{"compound": "rubidium sodium rhenium oxide (RbNaRe2O8)", "space_group": "#12", "method": "HSE06", "calculated E_gap [eV]": 5.82}